Simulation summary

InGaNSb (P3m1, No. 156), at 6 GPa / r²SCAN / lattice constant a 3.275 Å / lattice constant c 16.16 Å / density 7.091 g/cm³ / mean distance to the nearest neighbour 2.302 Å / shortest distance from Ga to its first shell of neighbours 1.892 Å / longest distance from Ga to its first shell of neighbours 1.994 Å
Sc3BiSeO5 (P2_1/m, No. 11) / r²SCAN / volume 14.7 Å³/atom
W5Mn3 (I4/mmm, No. 139) / MS-B86bl / net moment 0.08 μB/atom
HfTi2Ni4Sb4 (Ama2, No. 40) / r²SCAN / energy of formation -0.64 eV/atom
BaAuSn (Pnma, No. 62) / HSE (remark: doubtful: it includes the strain energy of another functional's geometry) / energy of formation -0.69 eV/atom
CF4 (C2/c) / HSE06+D3 / computed band gap 11.81 eV
Pt5Ni (P4/mmm), no spin / GGA-PBEsol / density of states within about 0.4 eV of the Fermi level 1.592 states/eV per atom / energy relative to the ferromagnetic start 7.99 meV per Ni atom
MgCs2SiTeSe3 (Cm, No. 8) / HSE (remark: doubtful: it includes the strain energy of another functional's geometry) / energy of formation -1.05 eV/atom
Cu2ZrSe2Te (Imm2) / r²SCAN+rVV10 / energy of formation -0.58 eV/atom
Sn3Ge2Si7 (Cm, No. 8), uniaxial [001] strain of +1.2% / r²SCAN / lattice constant a 13.41 Å / lattice constant b 4.032 Å / lattice constant c 11.70 Å / density 4.053 g/cm³ / mean distance to the nearest neighbour 2.435 Å / shortest distance from Sn to its first shell of neighbours 2.544 Å
C20H10N2 (P-1), at 4 GPa / SCC-DFTB+LJ (tight binding) / mean electron mass 8.34 m_e
Ni2Te (Cmcm, No. 63) / r²SCAN+rVV10 / volume 17.3 Å³/atom
MnCo2Pt8 (C2/m, No. 12) / vdW-DF-cx / net moment 0.84 μB/atom
BaNa2GeSSe3 (Cm, No. 8), (001) in-plane biaxial strain of +2%, no out-of-plane cell relaxation / r²SCAN / hole mass (harmonic mean over directions) 1.098 m_e / energy relative to the unstrained cell 3.935 meV/atom / mean in-plane stress, positive in tension 1.208 GPa
KLuFeCl6 (P312, No. 149) / CAM-B3LYP / computed band gap 7.22 eV
Zr2S (P6_3/mmc, No. 194), at 7.5 GPa / HSE / computed band gap 0.00 eV